| compound | system | method | remark | result |
|---|---|---|---|---|
| In<sub>0.9375</sub>Ga<sub>0.0625</sub>As<sub>0.875</sub>Sb<sub>0.125</sub>–Hg<sub>0.3125</sub>Cd<sub>0.5625</sub>Mg<sub>0.125</sub>Se heterointerface, (110) orientation, at the in-plane lattice constant of InP<sub>0.5</sub>Sb<sub>0.5</sub> | - | HSE06+SOC | a layer has next to no gap; this method failed a lab check: barrier for electrons | conduction band offset E<sub>c</sub>(Hg<sub>0.3125</sub>Cd<sub>0.5625</sub>Mg<sub>0.125</sub>Se) − E<sub>c</sub>(In<sub>0.9375</sub>Ga<sub>0.0625</sub>As<sub>0.875</sub>Sb<sub>0.125</sub>) 0.166 eV |
| Mo_Ni substitutional defect at the NiSi<sub>0.5</sub>Ge<sub>0.5</sub>(10-1)/Si<sub>0.5</sub>Ge<sub>0.5</sub>(111) heterointerface | 1.88×10¹⁴ per cm² | DFT-HSE06 | an idealized interface; the same calculation in r2SCAN failed its lab check | n-type SBH 0.66 eV; φ<sub>B</sub>,p 0.26 eV |
| P63/mmc V2AlC(0001) on R-3 MnTiO3(0001) | - | r2SCAN+rVV10 | - | shortest interatomic distance across the interface 1.97 Å; interfacial dipole 2.34 eV |
| rhombohedral Al<sub>4</sub>C<sub>3</sub>(0001) grown on cubic CrN(100) | - | r2SCAN+rVV10 | - | work of interfacial separation 2.05 J/m2; shortest interatomic distance across the interface 2.01 Å; interfacial dipole -0.37 eV |